Simulation summary

DFT-PBEsol gives ScTiInC (space group P-6m2) (+5.4% shear strain between [0001] and [11-20]) a mean density of states in a window of roughly ±0.2 eV centred on EF of 0.612 states/eV per atom, a strain-induced change in total energy of 8.152 meV/atom and a τ_shear of 2.682 GPa.

DFT-PBEsol gives NiAs-type NiTe (space group P6₃/mmc, #194) a mean density of states in a window of roughly ±0.2 eV centred on EF of 0.596 states/eV per atom and a Fermi velocity averaged over the Fermi surface of 4.929 10⁵ m/s.

DFT-PBEsol predicts that L12 AuCu₃ (space group Pm3̄m, #221) has a mean density of states in a window of roughly ±0.2 eV centred on EF of 0.293 states/eV per atom and a Fermi velocity averaged over the Fermi surface of 8.556 10⁵ m/s.

DFT-PBEsol predicts that ZrWAl6 (space group C2/m) (+2% biaxial strain in the (001) plane, other dimensions held) has a mean density of states in a window of roughly ±0.2 eV centred on EF of 0.365 states/eV per atom, a strain-induced change in total energy of 11.54 meV/atom and an average in-plane stress (tensile positive) of 5.456 GPa.

PBE+rVV10L predicts that Ru₃Co (space group Imm2, #44) ([010] axis strained uniaxially by -1.5%) has a mean density of states in a window of roughly ±0.2 eV centred on EF of 1.038 states/eV per atom, a Fermi velocity averaged over the Fermi surface of 3.920 10⁵ m/s, a near-EF spin polarization of 2.99 %, a maximum spin magnetic moment on a single atom of 0.654 μ_B, a strain-induced change in total energy of 4.689 meV/atom and a uniaxial stress σ (positive in tension) of -7.671 GPa.

DFT-PBEsol predicts that YPd2B2C (space group I4/mmm) (on the lattice of YNi2B2C) has a mean density of states in a window of roughly ±0.2 eV centred on EF of 0.350 states/eV per atom, a ħω_p (directional average) of 5.275 eV, an intraband plasma frequency ωp (E ∥ ab) of 5.001 eV, a ħω_p,c of 5.784 eV, a directionally averaged resistivity–mean free path product of 10.63 10⁻¹⁶ Ω m² and a basal-plane ρλ of 11.30 10⁻¹⁶ Ω m².

DFT-PBEsol gives CuSnO₃ (space group R3̄, #148) a mean density of states in a window of roughly ±0.2 eV centred on EF of 0.519 states/eV per atom, a near-EF spin polarization of -99.91 % and a maximum spin magnetic moment on a single atom of 0.622 μ_B.

PBE+D3(BJ) gives MoReS2Te2 (space group P3m1) (-1.5% biaxial strain in the (0001) plane) a mean density of states in a window of roughly ±0.2 eV centred on EF of 0.407 states/eV per atom, a strain-induced change in total energy of 5.139 meV/atom and an average in-plane stress (tensile positive) of -2.746 GPa.

DFT (LDA) gives rock-salt NbC (space group Fm-3m) a mean density of states in a window of roughly ±0.2 eV centred on EF of 0.364 states/eV per atom.

DFT-PBEsol gives Ga₃AlAs₂Bi₂ (space group Pm, #6) (biaxially strained by +2% in the (001) plane, cell otherwise fixed) a mean density of states in a window of roughly ±0.2 eV centred on EF of 0.090 states/eV per atom.

PBE+rVV10L gives AgCuAu2Sn2 (space group Immm) (-0.75% uniaxial strain along [001]) a mean density of states in a window of roughly ±0.2 eV centred on EF of 0.346 states/eV per atom.

DFT (LDA) gives AgCu2Sb2 (space group P-3m1) (at 2 GPa) a mean density of states in a window of roughly ±0.2 eV centred on EF of 0.356 states/eV per atom.